{"formula": "Au", "sg": "Im-3m", "case": "(110) surface, 9.2 Å film", "xc": "PBE+rVV10L", "remark": "doubtful: it includes the strain energy of another functional's geometry", "surface energy [J/m²]": 1.09, "experiment": "Au (Fm-3m): mean surface energy = 1.39 J/m² (at melting point)"}
{"formula": "TaMo3CN3", "sg": "P3m1", "xc": "r2SCAN meta-GGA", "density of states within about 0.4 eV of the Fermi level [states/eV per atom]": 0.321}
{"formula": "Mg2SiGeO6", "sg": "Cm", "xc": "DFT-LDA", "calculated band gap [eV]": 3.32}
{"formula": "WMn2B4", "sg": "Immm", "xc": "GGA-PBE", "magnetic moment [μB per atom]": 0.49}